SrAuO2 (space group C2/m) / WC / calculated E_g: 1.42 eV